Q: What does B3LYP give for SnGeSe2 in Pmn21?
A: The calculated electronic band gap is 1.36 eV.

Measurements on BN (F-43m) find a band gap of 6.4 eV (zincblende, 300 K).
Task: estimate the GW (G0W0 from PBE) result for boron nitride (BN) in F-43m.
Answer: calculated electronic band gap 5.98 eV

Task: estimate the HSE06@PBE result for AlInGa2O6 in R3.
Answer: calculated electronic band gap 3.98 eV

Experimentally, bulk PtCu3 (disordered fcc (A1), Fm-3m) has a band gap of 0 eV (metallic, no gap).
Q: What does r²SCAN+rVV10 give for PtCu3 (010) in C2/m (5.4 Å slab)?
A: The calculated electronic band gap is 0.00 eV.

Q: What does HSE06@PBE give for InGaAlN3 (010) in Cm (6.5 Å slab)?
A: The calculated electronic band gap is 2.33 eV.

Task: estimate the GGA-PBEsol result for a (001) thin film of magnesium sulfide (MgS) (with a thickness of about 10 Å).
Answer: calculated electronic band gap 2.86 eV

Task: estimate the HSE03 result for ilmenite-type nickel titanate (remark: not the ground state).
Answer: calculated electronic band gap 3.45 eV

Q: What does HSE give for ordered PbS0.8Te0.2 (010) in C2/m (6.5 Å slab)?
A: The calculated electronic band gap is 0.72 eV.

Q: What does HSE06@PBE give for ordered In0.5Ga0.5S (100) in Pmn2_1 (9.4 Å slab)?
A: The calculated electronic band gap is 2.00 eV.

Q: What does HSEsol give for Sc2InAlN4 (11-20) in P3m1 (6.9 Å slab)?
A: The calculated electronic band gap is 2.55 eV.

Q: What does GGA-PBE give for Nb3W2Mo (11-20) in P3m1 (6.8 Å slab)?
A: The calculated electronic band gap is 0.00 eV.

Q: What does PBE+D3(BJ) give for a two-dimensional (2D) nanosheet of In2Ga4Se3S3 in Cm (1-layer-thick film)?
A: The calculated electronic band gap is 1.91 eV.